1. amorphous In-Ga-Zn oxide (In:Ga:Zn = 4:1:1), O atom (neighbours Ga at 1.80 Å (which has 4 O), Ga at 1.92 Å (5 O), In at 2.11 Å (5 O); 3.92 Å from the defect) at interstitial H (charge -1; as H on metal; nearest metals In at 1.8 Å, Zn at 2.1 Å, In at 2.6 Å, Zn at 2.8 Å and In at 3.0 Å): r2SCAN ΔSCF (remark: not checked against measurements; a learned potential made the glass; usually not the lowest form at this charge; without the cell's charged background, about 0.2 eV higher per unit of positive charge) O 1s core-level shift (CLS) from the mean O binding energy in the pristine film 0.05 eV
2. gas-phase dissociative electron attachment e⁻ + AlMe2Br → AlMe2⁻ + Br: B2GP-PLYP-D3(BJ)//ωB97X-D3(BJ) (remark: not checked against measurements) 0 K thermochemical threshold energy 3.74 eV